compound & symmetry & system & functional & remark & result & expt. \\
\hline
zinc-blende CdSe & - & - & GW (G0W0@PBEsol) & - & calculated band-gap energy 1.2 eV & band gap 1.7 eV (zincblende, 300 K) \\
monoclinic cesium scandium gallium telluride Cs2ScGaTe4 & #5 & - & PBEsol & - & ε_s 9 & - \\
orthorhombic beryllium mercury zinc telluride Be2HgZnTe4 & #25 & - & PET-OMAD-S (machine-learned potential) & - & minimum optical phonon frequency ω_min at the Γ point (imaginary modes negative) 34.91 cm⁻¹ & - \\
orthorhombic indium tin antimonide InSnSb2 & #65 & - & HISS & - & volume per atom 28 A^3/atom & - \\
Ba3Lu4O9 & R3 & -1.2% biaxial strain in the (10-10) plane & r2SCAN & - & ε_s 24 & - \\
rhombohedral intermetallic Hf2V3Pt & #166 & uniaxial strain ∥ [0001]: -1.5% & LDA & - & DOS near E_F (about ±0.2 eV) 0.869 states/eV per atom & - \\
trigonal Ga5AlAs2Sb4 & #156 & at the lattice parameters of Ga5AlP2Sb4 & r2SCAN & - & avg. NN distance r_NN 2.534 Å; average distance from the As site to its 4 nearest neighbors 2.502 Å & - \\
rhombohedral Mg2AsH & #166 & - & LDA & - & DOS near E_F (about ±0.2 eV) 0.081 states/eV per atom & - \\
tetragonal barium silver copper arsenide BaAgCuAs2 & #119 & - & r2SCAN & - & out-of-plane (c-axis) ρλ product 29.05 10⁻¹⁶ Ω m² & - \\
trigonal TeSbBr & #156 & at the lattice parameters of TeAsBr & PET-OMat-S+D3(BJ) (machine-learned potential) & without LO-TO splitting & maximum zone-center phonon frequency (no LO-TO splitting) 215 cm⁻¹ & - \\
monoclinic Cs4H2ClBr & #10 & P = 6 GPa & MN15 & - & calculated band-gap energy 4.7 eV & - \\
trigonal Sb4Se4Br3Cl & #156 & - & rVV10 & - & electron band mass 0.35 m_0 & - \\
monoclinic Ga2AlInN2As2 & #6 & - & vdW-DF3-opt2 & - & volume per atom 17 A^3/atom & - \\
trigonal BaSr2CoSi2O8 & #164 & - & rigid-ion Morse (force field) & without LO-TO splitting & maximum zone-center phonon frequency (no LO-TO splitting) 932 cm⁻¹ & - \\
orthorhombic scandium gallium aluminum nitride ScGaAlN3 & #44 & P = 7.5 GPa & PBEsol & - & longest N bond length in the first coordination shell 2.165 Å; ΔV/V -3.053 % & - \\
orthorhombic tungsten aluminum sulfide WAlS4 & #65 & strained +1.8% in shear between [100] and [001] & HSE06 & - & calculated band-gap energy 0.0 eV & - \\
MnCuAl2 & P4/mmm & - & HSE06 & - & calculated band-gap energy 0.0 eV & - \\
cubic titanium phosphide TiP & #225 & at the lattice parameters of AlP & r2SCAN & - & avg. NN distance r_NN 2.524 Å; average distance from the Ti site to its 6 nearest neighbors 2.524 Å & - \\
Hf2PbN & P63/mmc & - & PBEsol & - & C33 231.4 GPa; C44 72.08 GPa; isotropic Poisson ratio (VRH) 0.302; polycrystalline longitudinal sound velocity 4.118 km/s; aggregate shear-wave velocity V_S 2.195 km/s; Debye temperature from elastic wave velocities 284.5 K & - \\
Ag4Zn2InGa & Cmmm & - & PBEsol+D3 & - & DOS near E_F (about ±0.4 eV) 0.296 states/eV per atom & - \\
Pb2Ge3 & R-3m & - & r2SCAN & - & calculated band-gap energy 0.0 eV & - \\
Nb2SiC & P63/mmc & on the lattice of Nb2GaC & MS0 & - & DOS near E_F (about ±0.2 eV) 0.515 states/eV per atom & - \\
Nb3CrC4 & Pm-3m & - & RPA@PBEsol & doubtful: it includes the strain energy of another functional's geometry & ΔE_f -0.4 eV/atom & - \\
tetragonal intermetallic Ir3Zn & #123 & - & r2SCAN & - & lattice constant a 2.732 Å; c-axis lattice parameter 7.522 Å; volumetric mass density 18.99 g/cm³; avg. NN distance r_NN 2.691 Å & - \\